Computed values

ωB97M-V/SMD//B3LYP-D4 gives the third transition state in the aqueous cleavage of the Si-Si bond of SiH2-SiH2 in the ring SiH2(SiH2)5 (a cluster model of amorphous silicon) by OH⁻ (3 further explicit waters, etchant at 1 mol/L, associative path; at this point: H transfer) a net atomic charge of the silicon centre from intrinsic atomic orbitals of 0.86 e and an IAO partial charge of the leaving silicon atom of -0.10 e.